{"compound": "AlB2", "space_group": "P6/mmm", "method": "DFT (r2SCAN)", "resistivity ρ at 300 K [μΩ·cm]": 4}
{"compound": "CaCs2Cl2I2", "space_group": "I4/mmm", "method": "DFT (r2SCAN)", "average electron effective mass [m0]": 0.84}
{"compound": "TiHfCN", "space_group": "Pmma", "method": "DFT (PBEsol)", "resistivity ρ at 300 K [μΩ·cm]": 39}
{"compound": "PbSn4GeSi2", "space_group": "Cm", "method": "MACE-MPA-0 (machine-learned potential)", "transverse acoustic velocity vT in polycrystalline form [km/s]": 1.647, "Debye temperature from elastic constants [K]": 177.5}
{"compound": "SnCuPdZn", "space_group": "I-4m2", "method": "HSEsol", "V/N [Å³ per atom]": 15}
{"compound": "shirokshinite (K0.5Na0.5MgSi2O5F)", "system": "[100] axis strained by -4.5%, remaining dimensions unchanged", "method": "DFT (r2SCAN)", "remark": "without LO-TO splitting", "top zone-centre optical mode [cm-1]": 1166}
{"compound": "Al2Co3Ge", "space_group": "Cmmm", "method": "PET-OMat-S (machine-learned potential)", "isotropic shear modulus μ (Hill approximation) [GPa]": 64.06, "Young's modulus (Voigt–Reuss–Hill average) [GPa]": 170.3, "Poisson's ratio νH in the Hill approximation": 0.329, "longitudinal wave velocity of the polycrystalline aggregate [km/s]": 5.948, "transverse acoustic velocity vT in polycrystalline form [km/s]": 3.000, "Debye temperature from elastic constants [K]": 439.9}
{"compound": "In2Al3PAs4", "space_group": "I-4m2", "method": "TASK", "computed smallest direct gap [eV]": 2.097}
{"compound": "ordered MgSi0.25Ge0.75N2", "space_group": "P1", "method": "PET-MAD-S 1.6 (machine-learned potential)", "V/N [Å³ per atom]": 11}
{"compound": "NiPt3Al8", "space_group": "Pm-3m", "method": "SevenNet-0 (machine-learned potential)", "bulk elastic modulus [GPa]": 110}
{"compound": "SnSi5As8", "space_group": "Pm", "method": "PET-MAD-S 1.6 (machine-learned potential)", "formation enthalpy [eV per atom]": 0.1}
{"compound": "ordered Sn0.5Ge0.5", "space_group": "Pmma", "method": "DFT (r2SCAN)", "V/N [Å³ per atom]": 29}
{"compound": "InZn2Pt", "space_group": "I-4m2", "method": "DFT (r2SCAN)", "resistivity ρ at 300 K [μΩ·cm]": 9}
{"compound": "Zn2AgCuTi8", "space_group": "I4/mmm", "method": "DFT (PBEsol)", "V/N [Å³ per atom]": 16}
{"compound": "PtIr2Nb", "space_group": "P4/mmm", "method": "hybrid DFT (HSE06)", "DOS within ~0.4 eV of EF [states/eV per atom]": 0.415, "frequency of the highest optical mode at Γ in the computed cell [cm-1]": 204.5, "excess enthalpy over a mechanical mixture of Pm-3m NbIr3 and Pm-3m NbPt3 [meV atom⁻¹]": 14.03}
{"compound": "ZnBe3Se4", "space_group": "P-43m", "method": "DFT (PBEsol)", "V/N [Å³ per atom]": 18}
{"compound": "ordered In0.8Ga0.2N", "space_group": "R-3m", "method": "DFT (r2SCAN)", "crystal density [g/cc]": 8.313, "average distance from each atom to its closest neighbor [Å]": 2.274, "length of lattice vector a [Å]": 3.232, "lattice parameter c [Å]": 39.67, "⟨d⟩ from the In site to its 6 NNs [Å]": 2.311}
{"compound": "AlGa2Cu3", "space_group": "P4/mmm", "method": "MACE-MPA-0 (machine-learned potential)", "elastic modulus C11 [GPa]": 82.47, "elastic modulus C12 [GPa]": 98.87, "elastic modulus C13 [GPa]": 77.50, "elastic modulus C33 [GPa]": 159.2, "elastic modulus C44 [GPa]": 41.52}
{"compound": "TiW2Si2C5", "space_group": "R3m", "system": "uniaxial strain ∥ [0001]: +3%", "method": "hybrid DFT (HSE06)", "DOS within ~0.2 eV of EF [states/eV per atom]": 0.253, "E_strain [meV atom⁻¹]": 11.72, "uniaxial stress σ (positive in tension) [GPa]": 10.78}
{"compound": "Ag3AsS4", "space_group": "I-42m", "method": "DFT (r2SCAN)", "average electron effective mass [m0]": 0.15}
{"compound": "ordered Cs0.5Rb0.5KS", "space_group": "P4mm", "method": "DFT (PBEsol)", "average electronic part of the relative permittivity": 3.635, "directionally averaged long-wavelength refractive index": 1.907, "refractive index difference ne − no": 0.052}
{"compound": "NbGe", "space_group": "P63/mmc", "method": "TM", "formation enthalpy [eV per atom]": -0.2}
{"compound": "ordered In0.5Ga0.25Al0.25Se", "space_group": "C2", "method": "DFT (r2SCAN)", "computed smallest direct gap [eV]": 1.984}
{"compound": "CuZn2As2O8", "space_group": "P-1", "method": "DFT (r2SCAN)", "remark": "without LO-TO splitting", "top zone-centre optical mode [cm-1]": 871}
{"compound": "ordered ZnSe0.25Te0.75", "space_group": "P3m1", "method": "hybrid DFT (HSE06)", "computed smallest direct gap [eV]": 1.554, "hole effective mass mh* harmonically averaged over directions [m0]": 0.286, "isotropic shear modulus μ (Hill approximation) [GPa]": 24.48, "Young's modulus (Voigt–Reuss–Hill average) [GPa]": 63.14, "elastic modulus C11 [GPa]": 84.28, "elastic modulus C12 [GPa]": 36.17}
{"compound": "Sr2BaO3", "space_group": "Cmcm", "method": "DFT-LDA", "formation enthalpy [eV per atom]": -3.0}
{"compound": "Bi2ZnSr2", "space_group": "Cmc21", "method": "HISS", "V/N [Å³ per atom]": 34}
{"compound": "MoNaCsCl6", "space_group": "P312", "system": "biaxially strained by +2.4% in the (0001) plane", "method": "MACE-MPA-0 (machine-learned potential)", "wavenumber of the lowest-lying optical phonon at the Brillouin zone centre (negative if imaginary) [cm-1]": 26.63}
{"compound": "WLaF6", "space_group": "Fm-3m", "system": "constrained to the ScWF6 lattice", "method": "r2SCAN+SOC", "DOS within ~0.2 eV of EF [states/eV per atom]": 0.954}
{"compound": "B19 PtMo", "system": "biaxially strained by -1.6% in the (010) plane", "method": "SevenNet-l3i5 (machine-learned potential)", "wavenumber of the lowest-lying optical phonon at the Brillouin zone centre (negative if imaginary) [cm-1]": 54.12}
{"compound": "Li4OI2", "space_group": "I4/mmm", "method": "DD-r2SCANH", "computed smallest direct gap [eV]": 6.869}
{"compound": "SrLi2Se2", "space_group": "P-3m1", "method": "DFT (PBEsol)", "Debye temperature from elastic constants [K]": 310.4}